Formula & Space group & System & Theory & Remark & Surface energy per unit area [J/m2] \\
\hline
cubic Ta$_3$N$_4$(110) surface & No. 220 & - & DFT (r2SCAN) & perhaps lowered by a distortion & 0.43 \\
V2MoIn & Fm-3m & (311) surface & DFT (r2SCAN) & - & 2.01 \\